Calculated properties

- Sc3Cu4Si2 [P-62m, hexagonal]: DFT-r2SCAN average Bader volume per Sc atom 10.9 Å^3, average Bader volume per Cu atom 15.7 Å^3, average Bader volume per Si atom 21.5 Å^3